According to HSE06 on r2SCAN geometries, a Zn atom (bonded to 4 O; 3.81 Å from the defect) at an O vacancy holding one H (charge +1; as H on metal; the missing O was bonded to 1 In and 3 Zn; nearest metals In at 1.8 Å, Zn at 2.1 Å, Zn at 2.2 Å, Zn at 2.2 Å and In at 3.3 Å) in amorphous oxide of In and Zn in the atomic ratio 1:3 (remark: such values missed their lab check; a learned potential made the glass) has a quadrupole coupling C_Q of ⁶⁷Zn of -16.2 MHz.

According to HSE06 on r2SCAN geometries, a Zn atom (with a share of the trapped electrons; neighbours O at 1.93, 2.04 and 2.14 Å; nearest metal In at 2.77 Å; 3.76 Å from the defect) at interstitial H (charge -1; as a hydroxyl; nearest metals Zn at 2.5 Å, Zn at 2.7 Å, In at 2.8 Å, In at 2.8 Å and In at 3.0 Å) in amorphous oxide of In and Zn in the atomic ratio 1:1 (remark: such values missed their lab check; a learned potential made the glass; it may ionize in a larger cell; metals trap two of the electrons, and in HSE06 such forms are almost never as stable as charge +1) has a quadrupole coupling C_Q of ⁶⁷Zn of 23.4 MHz and a field-gradient asymmetry η of 0.72.

At the HSE06 on r2SCAN geometries level, a Zn atom (bonded to 3 O; to 4 O without the defect; 1.77 Å from the defect) at an O vacancy with one H 3.5 Å away (charge -1; as H on metal; the missing O was bonded to 2 In and 1 Zn; the metals nearest to the vacant site are In at 1.6 Å, Zn at 1.7 Å, Zn at 1.8 Å, In at 3.6 Å and Zn at 4.0 Å) in a-InGaZnO (In:Ga:Zn = 2:1:2) (remark: such values missed their lab check; a learned potential made the glass; metals trap two of the electrons, and in HSE06 such forms are almost never as stable as charge +1) shows a quadrupole coupling C_Q of ⁶⁷Zn of 11.0 MHz.

At the HSE06 on r2SCAN geometries level, a Zn atom (bonded to 4 O; 3.46 Å from the defect) at an O vacancy holding one H (charge +1; as H on metal; the missing O was bonded to 2 In and 1 Ga; nearest metals In at 1.9 Å, In at 2.1 Å, Ga at 2.7 Å, Ga at 3.1 Å and Ga at 3.4 Å) in amorphous In-Ga-Zn oxide (In:Ga:Zn = 3:2:1) (remark: such values missed their lab check; a learned potential made the glass) shows a quadrupole coupling C_Q of ⁶⁷Zn of 23.1 MHz.

According to r²SCAN, a Zn atom (bonded to 4 O; 3.61 Å from the defect) at interstitial H (charge -1; as H on metal; nearest metals In at 1.7 Å, In at 1.8 Å, In at 2.7 Å, Zn at 3.4 Å and Zn at 3.6 Å) in amorphous In-Zn oxide (In:Zn = 5:1) (remark: such values missed their lab check; a learned potential made the glass; usually not the lowest form at this charge) has a quadrupole coupling C_Q of ⁶⁷Zn of 30.1 MHz and a field-gradient asymmetry η of 0.71.

According to HSE06 on r2SCAN geometries, a Zn atom (bonded to 4 O; 2.57 Å from the defect) at an O vacancy (charge +2; the missing O was bonded to 4 Zn; nearest metals Zn at 2.3 Å, Zn at 2.4 Å, Zn at 2.6 Å, Zn at 3.3 Å and Zn at 3.4 Å) in amorphous Ga-Zn oxide (Ga:Zn = 1:5) (remark: such values missed their lab check; a learned potential made the glass) has a quadrupole coupling C_Q of ⁶⁷Zn of 35.5 MHz.

At the HSE06 on r2SCAN geometries level, a Zn atom (bonded to 4 O; to 5 O without the defect; 2.67 Å from the defect) at interstitial H (charge -1; as H on metal; nearest metals Zn at 1.7 Å, In at 2.0 Å, Zn at 2.7 Å, In at 2.8 Å and Zn at 2.9 Å) in amorphous In-Zn oxide (In:Zn = 1:2) (remark: such values missed their lab check; a learned potential made the glass; usually not the lowest form at this charge; includes a lasting rearrangement of the glass; the sign means little, as η is near 1) shows a quadrupole coupling C_Q of ⁶⁷Zn of -19.0 MHz.

According to r²SCAN, a Zn atom (bonded to 5 O at 1.88 to 2.32 Å) in a-InGaZnO (In:Ga:Zn = 2:1:3) (defect-free, quenched sample 6) (remark: such values missed their lab check; a learned potential made the glass) has a quadrupole coupling C_Q of ⁶⁷Zn of -31.3 MHz and a field-gradient asymmetry η of 0.42.